DFT-r2SCAN run on ZnTe (F-43m), Fe on Zn's site at the intrinsic stacking fault on (111), charge +1 (remark: not checked against measurements) finished: dopant segregation energy at the site closest to the fault plane, taken from the side of the polar fault with the lower dopant energy, negative values meaning segregation is favored = 0.000 eV, dopant segregation energy at the most favorable site near the fault, taken from the side of the polar fault with the lower dopant energy, negative values meaning segregation is favored = -0.007 eV
r2SCAN+rVV10 on r2SCAN geometries run on additional Cu atom in porous low-k organosilicate (SiCOH) containing two CH3 groups for every three Si, charge +2, Fermi level at mid-gap, mean over cells' lowest sites (remark: not checked against measurements; the glass is a bond-switching model) finished: E_sol (ref. bulk Cu) = 5.66 eV, E_sol (ref. free Cu atom) = 1.52 eV
RPBE run on cubic Au (Fm-3m), in tension along [100], other stresses relaxed finished: tensile stress (true) at 1% extension = 0.27 GPa, tensile stress (true) at 2.5% extension = 0.79 GPa, tensile stress (true) at 5% extension = 1.86 GPa, tensile stress (true) at 7.5% extension = 3.10 GPa
PBE0-D3(BJ) run on gas-phase reaction MnCp(CO)2(CNMe) → MnCp(CO)(CNMe) + CO, CNMe: methyl isocyanide finished: Mn-C bond length to the leaving ligand in the reactant = 1.767 Å, cumulative Wiberg-Mayer bond order of the leaving ligand to the remaining fragment = 1.05, inverse compliance constant of the breaking bond = 344 N/m, QTAIM charge of the leaving ligand in the reactant = -0.28 e, non-ZPE-corrected dissociation energy to fragments in their unrelaxed geometries = 243 kJ mol⁻¹
rev-vdW-DF2 on r2SCAN+rVV10 geometries run on Y single atom on pristine 1T-phase PtSe2 monolayer, free-standing (remark: not checked against measurements; may not be converged; a trap on the path costs more to leave) finished: cross-layer diffusion barrier starting at the landing site = 0.54 eV
PBEsol + transition-state theory with r2SCAN vibrations run on cubic Ni3Si (Pm-3m), point defect Ni_i (remark: the same calculation in r2SCAN missed its lab check on diffusion in compounds) finished: log10 Dd (Dd in cm²/s, diffusivity of the defect itself, T = 300 °C) = -4.9
PBEsol + Boltzmann transport with a constant relaxation time run on tetragonal Au2SrSi2 (I4/mmm), r2SCAN structure (remark: the same calculation in r2SCAN missed its lab check on Hall coefficients for a constant mean free path) finished: ordinary RH (B ∥ a, B → 0, 295 K) = 0.576 ×10⁻¹⁰ m³/C, normal Hall coefficient at 295 K in a weak magnetic field parallel to c (negative for n-type conduction) = -0.853 ×10⁻¹⁰ m³/C, orientation-averaged normal Hall coefficient at 295 K (low field, negative for n-type conduction) = 0.099 ×10⁻¹⁰ m³/C
DFT (LDA) run on perovskite SrTiO3, (111) film clamped to the lattice of BaSnO3, space group Cc, pseudocubic axes a ≤ b ≤ c (remark: not checked against measurements; omits the quantum motion that keeps real SrTiO3 non-polar) finished: mean Ti polar displacement ⟨ua⟩ = 0.167 Å, mean polar off-centring of titanium along the b axis = 0.125 Å, average Ti polar off-centering along c = 0.124 Å
dielectric-dependent r2SCAN hybrid on r2SCAN geometries run on cubic Si (Fd-3m), substitutional Au on the Si site at the interstitial-type Frank partial dislocation, Burgers vector 1/3⟨111⟩, line along ⟨110⟩, fault plane (111), core structure: 5/7 ring, with every atom fourfold, one defect per 15.4 Å of line (remark: the same calculation in r2SCAN missed its lab check) finished: Eb to the dislocation (Eb > 0 attractive), EF at midgap, q_core = -1, q_bulk = 0 = 2.08 eV
r2SCAN + spin-orbit coupling run on orthorhombic IrLuSi (Pnma), r2SCAN structure, axes b < a < c finished: average Fermi velocity = 3.62 ×10⁵ m/s
r2SCAN on HSE06 geometries run on alpha-GaN, point defect Ga_N, charge +2, spin 1, about C3v symmetry, nucleus: Ga with 3 N at 1.90 to 1.92 Å and 1 Ga at 2.37 Å, 2.37 Å from the atom with the most spin, mean of 3 alike (remark: the isotropic part lacks core polarization; in a test radical the isotropic part was over 25% off the all-electron value) finished: A_iso(⁶⁹Ga) = 106 MHz, dipolar hyperfine coupling T(⁶⁹Ga) (A∥ = A_iso + 2T) = 32.1 MHz
one-shot HSE06 on r2SCAN+rVV10 orbitals and geometries run on unsupported 2-cation-layer HfO2 (-111) slab cleaved from the monoclinic P21/c phase, in-plane lattice relaxed, with areas as cut, bare (remark: this method missed its lab check; the k-mesh can miss a band edge) finished: bulk-referenced ionization potential (average of the two surfaces) = 7.97 eV
DLPNO-CCSD(T)/CBS//B3LYP-D4 plus ωB97M-V/SMD solvation run on aqueous reaction with reactants CH3C(O)OOH and GeH(SiH3)3 and products CH3COOH and GeH(SiH3)2(OSiH3), undissociated molecules at 1 mol/L in pure water, no explicit solvent (remark: checked against only a few measurements) finished: change in Gibbs energy on reaction at 25 °C = -416.3 kJ mol⁻¹
r2SCAN+rVV10//rev-vdW-DF2 run on the reaction C2H5* → CH3* + CH2* on Si-terminated CoSi2(111) (remark: not checked against measurements) finished: energy change of the surface reaction, each species adsorbed on its own = 0.04 eV
RPBE//rev-vdW-DF2 run on the reaction AlH(CH3)Cl* → Al(CH3)Cl* + H* on Al/Sc-terminated Al3Sc(111) (remark: this method puts whole depositions too far uphill) finished: energy change of the surface reaction, each species adsorbed on its own = -0.40 eV
LAK + Boltzmann transport with a constant mean free path run on La3Ga4Cl (I4/mcm), r2SCAN structure (remark: not checked against measurements) finished: orbital MR (B ⊥ I, Bλ = 100 T nm, three-axis average) = 3.3 %, orbital MR (B ⊥ I, Bλ = 1000 T nm, three-axis average) = 91 %, longitudinal orbital MR (three-axis average, field × mean free path = 100 T nm) = 0.66 %, longitudinal orbital MR (three-axis average, field × mean free path = 1000 T nm) = 10 %